First-principles data

With DFT-HSE06, we obtain for cubic TiV2Ru (space group F-43m, cubic) a calculated electronic band gap of 0.00 eV.
Calculations on hexagonal Zn7Al (space group P-6m2, hexagonal) with DFT-HSE06 yield a calculated electronic band gap of 0.00 eV.
Calculations on monoclinic Ge4Sn2SiC (space group Pm, monoclinic) with DFT-HSE06 yield a calculated electronic band gap of 0.00 eV.
Calculations on trigonal GaB2P3 (space group P3m1, trigonal) (at 4 GPa) with B3PW91 yield a calculated electronic band gap of 1.11 eV.